First-principles data

When tetragonal LiPdH (space group P4/mmm, No. 123) is calculated with DFT-PBEsol, the c-axis resistivity scaling figure of merit (ρ0λ) is 14.02 10⁻¹⁶ Ω m².
When Ag2TeBr6 (space group R-3) is calculated with r2SCAN+D3(BJ), the atomic volume is 29.3 Å3/atom.
We ran r2SCAN+rVV10+SOC on Ga4SnSb2Te (space group I-42m) (at 8 GPa) and found that its atomic volume is 25.7 Å3/atom.
We ran DFT-PBEsol on trigonal Nb2TiSiC4 (space group P3m1, No. 156) (ε_[11-20] = +1.6%, uniaxial) and found that its atomic volume is 12.7 Å3/atom.
We ran DFT-PBEsol on orthorhombic InAuSb2 (space group Pmm2, No. 25) (in the InGaSb2 lattice) (remark: doubtful: the cells may differ in a second way, such as a distortion that only some of them made, so their differences needn't come from the stated change) and found that its D(E) averaged from about 0.2 eV below to about 0.2 eV above EF is 0.441 states/eV per atom and its Fermi velocity averaged over the Fermi surface is 9.385 10⁵ m/s.
We ran PET-OMat-S (machine-learned potential) on tetragonal Nb2Cu (space group I4/mcm, No. 140) and found that its lowest Γ-point phonon frequency excluding acoustic modes (imaginary reported as negative) is 99.75 cm⁻¹.
When MgZnO2 (space group R3m) is calculated with DFT (r2SCAN), the atomic volume is 11.8 Å3/atom.
We ran DFT (LDA) on MgCu2SiTe4 (space group I-42m) and found that its atomic volume is 26.6 Å3/atom.
We ran DFT (r2SCAN) on rhombohedral Hg5STe4 (space group R3m, No. 160) and found that its computed Eg is 0.00 eV.
When tetragonal PdNi2Al (space group P4/mmm, No. 123) (-1.5% [001] uniaxial strain, lateral dimensions fixed) is calculated with DFT (r2SCAN), the magnetic moment per atom is 0.21 μ_B/atom.
When tetragonal TiVRu2Si4 (space group P4/mmm, No. 123) (in the TiVNi2Si4 lattice) is calculated with DFT-PBEsol (remark: without LO-TO splitting), the ω_max(Γ) is 451 cm⁻¹.
We ran mBEEF on Ta (space group Im-3m) and found that its D(E) averaged from about 0.2 eV below to about 0.2 eV above EF is 1.304 states/eV per atom and its Fermi velocity averaged over the Fermi surface is 6.273 10⁵ m/s.
We ran hybrid DFT (HSE06) on hexagonal Mg2TiZn6 (space group P6/mmm, No. 191) and found that its formation energy is -0.10 eV atom⁻¹.
We ran SevenNet-l3i5 (machine-learned potential) on Zr3TiO (space group Pm-3m) and found that its formation energy is -0.88 eV atom⁻¹.
We ran hybrid DFT (HSE06) on tetragonal Lu3Si2N3O4 (space group I-4m2, No. 119) and found that its computed minimum direct energy gap is 3.958 eV and its direction-averaged hole mass mh (harmonic mean) is 1.004 m_e.
We ran hybrid DFT (HSE06) on tetragonal Ti3Sn (space group I4/mmm, No. 139) and found that its computed Eg is 0.00 eV.
We ran mBJ on monoclinic Li2SnGeSe2S2 (space group Cm, No. 8) (remark: doubtful) and found that its conduction-band effective mass is 0.63 m_e.
When rhombohedral Ti3TaC2 (space group R-3m, No. 166) is calculated with DFT-PBEsol, the D(E) averaged from about 0.4 eV below to about 0.4 eV above EF is 0.659 states/eV per atom, the Voigt–Reuss–Hill shear modulus is 52.74 GPa, the E_VRH is 143.5 GPa, the single-crystal elastic constant C11 is 343.7 GPa, the single-crystal elastic constant C12 is 107.0 GPa and the single-crystal elastic constant C13 is 92.46 GPa.
When tetragonal SrRhGa3 (space group I4mm, No. 107) is calculated with DFT (r2SCAN), the intrinsic resistivity at 300 K is 27.8 μΩ·cm.
We ran DFT-PBEsol on hexagonal SrAg3Ga2 (space group P6/mmm, No. 191) and found that its lowest Γ-point phonon frequency excluding acoustic modes (imaginary reported as negative) is 60.15 cm⁻¹, its phonon resistivity ρph perpendicular to c at T = 300 K is 31.16 μΩ·cm, its c-axis electron-phonon resistivity at 300 K is 17.86 μΩ·cm, its electron-phonon coupling constant λ is 0.539 and its electronic mean free path at T = 300 K is 5.777 nm.
We ran HSE06+BSE on Li2Mg2AlGaO6 (space group C2) and found that its Eb^exc of the direct-exciton ground state is 0.584 eV, its lowest bright exciton energy is 5.452 eV and its n(589 nm) with excitonic effects is 1.800.
We ran DFT-PBEsol on cubic RbBaP (space group F-43m, No. 216) and found that its atomic volume is 37.6 Å3/atom.
When orthorhombic WRu (space group Pmma, No. 51) is calculated with DFT-PBEsol, the D(E) averaged from about 0.2 eV below to about 0.2 eV above EF is 1.056 states/eV per atom, the Fermi velocity averaged over the Fermi surface is 3.775 10⁵ m/s, the directionally averaged bare plasma frequency is 6.610 eV and the direction-averaged ρλ is 5.936 10⁻¹⁶ Ω m².
When In4AsSb3 (space group P-4m2) is calculated with DFT (r2SCAN), the crystal density is 5.569 g/cm3, the mean distance to the closest neighbouring atom is 2.778 angstrom, the lattice constant a is 4.564 angstrom, the c-axis lattice parameter is 12.87 angstrom and the average distance from the In site to its 4 nearest neighbors is 2.794 angstrom.